First-principles data

Within harmonic transition-state theory on RPBE//rev-vdW-DF2, HCl(ads) → Cl(ads) + H(ads) on Rh(111) with 4.0 Cl atoms per nm² preadsorbed (1.01 nm² cell) (remark: the saddle is mainly another motion than the bond's breaking) is found to have a log10 of the reverse rate constant in s⁻¹ at 300 °C, per site at unit coverages of 6.7. Al(CH₃)₃Cl* + MoO₂Cl* → Al(CH₃)₂Cl* + MoO₂(CH₃)Cl* on Mo(110) was studied in harmonic transition-state theory on r²SCAN+rVV10//rev-vdW-DF2 (remark: the same calculation in rev-vdW-DF2 missed its lab check on barriers; only an estimate, as no saddle converged; further bonds break past the saddle), where its log10 of the reverse rate constant in s⁻¹ at 300 °C, per site at unit coverages equals 3.0. Ti(NH₃)Cl₄* dissociation into TiCl₄* and NH₃* on the N/Ti-terminated TiN(100) surface was studied in harmonic transition-state theory on optB88-vdW//rev-vdW-DF2 (remark: the same calculation in rev-vdW-DF2 missed its lab check on barriers; a lower minimum than the products' lies just after the saddle; only an estimate, as no saddle converged), where its log10 of the reverse rate constant in s⁻¹ at 300 °C, per site at unit coverages equals 8.0. Within harmonic transition-state theory on RPBE//rev-vdW-DF2, the elementary step AlFI₂* → AlFI* + I* at the Al/Ni-terminated (110) surface of NiAl is found to have a log10 of the reverse rate constant in s⁻¹ at 300 °C, per site at unit coverages of 10.3 and a log10 of the reactive sticking coefficient at 300 °C of 0.0. the SiI₂(a) → SiI(a) + I(a) step on the C49-TiSi₂(021) slab terminated by Si (bulk cell with a < c < b) was studied in harmonic transition-state theory on optB88-vdW//rev-vdW-DF2 (remark: the same calculation in rev-vdW-DF2 missed its lab check on barriers; the saddle has no imaginary mode on a rigid slab), where its log10 of the reverse rate constant in s⁻¹ at 300 °C, per site at unit coverages equals 5.5 and its log10 of the reactive sticking coefficient at 300 °C equals 0.0. Within harmonic transition-state theory on RPBE//rev-vdW-DF2, the reaction SiH4* → SiH3* + H* on Ru(0001) precovered with 11.8 Si per nm² (1.02 nm² cell) (remark: the surface itself rearranges; the layer rearranges into a lower form than its reference; the layer has a lower arrangement that the search missed) is found to have a log10 of the reverse rate constant in s⁻¹ at 300 °C, per site at unit coverages of -1.4. the reaction SiI2OH* → SiI2* + OH* on Si-terminated tetragonal MoSi2(112) was studied in harmonic transition-state theory on RPBE//rev-vdW-DF2 (remark: a pose with a barely broken bond is lower; the saddle is mainly another motion than the bond's breaking), where its log10 of the reverse rate constant in s⁻¹ at 300 °C, per site at unit coverages equals 8.0. Within harmonic transition-state theory on r²SCAN+rVV10//rev-vdW-DF2, Cl* + Si₃H₈* → HCl* + SiH₃SiH₂SiH₂* on Si-terminated Mo₅Si₃(110) (remark: the same calculation in rev-vdW-DF2 missed its lab check on barriers; a bond is so stretched that an adsorbate may be little more than its pieces; only an estimate, as no saddle converged; a reactant or product has no intact minimum) is found to have a log10 of the reverse rate constant in s⁻¹ at 300 °C, per site at unit coverages of 11.0. Within harmonic transition-state theory on optB88-vdW//rev-vdW-DF2, the elementary step CH₂C* → CHC* + H* on the Si-terminated (011) surface of PtSi (axes b < a < c) (remark: the same calculation in rev-vdW-DF2 missed its lab check on barriers) is found to have a log10 of the reverse rate constant in s⁻¹ at 300 °C, per site at unit coverages of 3.5. Within harmonic transition-state theory on rev-vdW-DF2, the reaction AlH2(acac)* → AlH(acac)* + H* on Ir(111) (acac: acetylacetonate) (remark: this method missed its lab check on barriers) is found to have a log10 of the reverse rate constant in s⁻¹ at 300 °C, per site at unit coverages of 12.4 and a log10 of the reactive sticking coefficient at 300 °C of 0.0. Within harmonic transition-state theory on RPBE//rev-vdW-DF2, the elementary step SiH₂Cl₂* → SiHCl₂* + H* at the Ni/Si-terminated (111) surface of NiSi is found to have a log10 of the reverse rate constant in s⁻¹ at 300 °C, per site at unit coverages of -0.6 and a log10 of the reactive sticking coefficient at 300 °C of -8.6. the reaction Ta(C2H5)I4* → Ta(C2H4)I4* + H* on Al-terminated Al3Ta(110) was studied in harmonic transition-state theory on RPBE//rev-vdW-DF2 (remark: a lower minimum than the products' lies just after the saddle), where its log10 of the reverse rate constant in s⁻¹ at 300 °C, per site at unit coverages equals 5.4. Within harmonic transition-state theory on rev-vdW-DF2, the reaction O2* → 2 O* on Ru/Si-terminated CsCl-type RuSi(110) precovered with 13.4 O per nm² (0.97 nm² cell) (remark: this method missed its lab check on clean surfaces' barriers; the surface itself rearranges; the layer rearranges into a lower form than its reference; the layer has a lower arrangement that the search missed; the layer rearranges into a higher form than its reference, and a lower one may exist; may include a further rebuilding of the surface; the path may rise further; only an estimate, as no saddle converged) is found to have a log10 of the reverse rate constant in s⁻¹ at 300 °C, per site at unit coverages of -19.9. the reaction W(CH3)2* → W(CH3)* + CH3* on Si-terminated tetragonal WSi2(112) was studied in harmonic transition-state theory on rev-vdW-DF2 (remark: this method missed its lab check on barriers; no saddle, as the path falls straight to the products), where its log10 of the reverse rate constant in s⁻¹ at 300 °C, per site at unit coverages equals 6.3. the Al–Cl scission step Al(C5H7O2)Cl* → Al(C5H7O2)* + Cl* (C5H7O2 = acetylacetonate) on Al/Co-terminated CoAl(110) (acac: acetylacetonate) was studied in harmonic transition-state theory on r²SCAN+rVV10//rev-vdW-DF2 (remark: the same calculation in rev-vdW-DF2 missed its lab check on barriers; the slab's lower magnetic state isn't used), where its log10 of the reverse rate constant in s⁻¹ at 300 °C, per site at unit coverages equals 9.8. *AlH(CH₃)₂Cl + *RhCl₂ → *AlH(CH₃)Cl + *Rh(CH₃)Cl₂ on the mixed Al/Rh-terminated RhAl(110) surface was studied in harmonic transition-state theory on RPBE//rev-vdW-DF2 (remark: the barrier may be far too high, as the path may not begin at the reactant's lowest pose), where its log10 of the reverse rate constant in s⁻¹ at 300 °C, per site at unit coverages equals 0.2.